DFT results

At the r2SCAN meta-GGA level, YNi4 in C2/m shows an Y 4d orbital occupancy per atom of 2.3, an Y 4d-band center vs. EF (occupied states) of -2.72 eV, a Ni 3d orbital occupancy per atom of 8.9 and a Ni 3d-band center vs. EF (occupied states) of -1.89 eV.
At the r2SCAN meta-GGA level, Sb4O5Br2 in P21/c, #14 shows a Br 4p orbital occupancy per atom of 5.5 and an occupied Br 4p band centre relative to the VBM of -1.64 eV.
According to r2SCAN meta-GGA, Ag2PdP2O7 in C2/c has an O 2p orbital occupancy per atom of 5.0 and an occupied O 2p band centre relative to the VBM of -4.58 eV.
At the r2SCAN meta-GGA level, Pb3Ga10GeO20 in C2/m, #12 shows a Ga 4p orbital occupancy per atom of 0.8, an occupied Ga 4p band centre relative to the VBM of -3.52 eV, a Ge 4s orbital occupancy per atom of 0.6, an occupied Ge 4s band centre relative to the VBM of -7.46 eV, a Ge 4p orbital occupancy per atom of 0.9 and an occupied Ge 4p band centre relative to the VBM of -4.25 eV.
At the r2SCAN meta-GGA level, InIrSe3 in R-3, #148 shows an In 5s orbital occupancy per atom of 1.1, an occupied In 5s band centre relative to the VBM of -5.57 eV, an In 5p orbital occupancy per atom of 1.6, an Ir 5d orbital occupancy per atom of 7.7, an occupied Ir 5d band centre relative to the VBM of -2.71 eV and a Se 4p orbital occupancy per atom of 4.4.
According to r2SCAN meta-GGA, YNiCu2Zn in Imm2, #44 has an Y 4d orbital occupancy per atom of 2.3, an Y 4d-band center vs. EF (occupied states) of -2.48 eV, a Ni 3d orbital occupancy per atom of 9.0, a Ni 3d-band center vs. EF (occupied states) of -1.79 eV, a Cu 3d orbital occupancy per atom of 9.8 and a Cu 3d-band center vs. EF (occupied states) of -3.24 eV.
According to r2SCAN meta-GGA, Ta2PtGa3 in P63/mmc has a Ta 5d orbital occupancy per atom of 4.1, a Ta 5d-band center vs. EF (occupied states) of -2.23 eV, a Pt 5d orbital occupancy per atom of 8.9, a Pt 5d-band center vs. EF (occupied states) of -4.52 eV, a Ga 4s orbital occupancy per atom of 0.9 and a Ga 4s-band center vs. EF (occupied states) of -8.23 eV.
According to r2SCAN meta-GGA, Ni2GaAl2 in P-3m1 has a Ni 3d orbital occupancy per atom of 8.9, a Ni 3d-band center vs. EF (occupied states) of -2.38 eV, a Ga 4s orbital occupancy per atom of 1.1, a Ga 4s-band center vs. EF (occupied states) of -7.35 eV, a Ga 4p orbital occupancy per atom of 2.4 and a Ga 4p-band center vs. EF (occupied states) of -4.17 eV.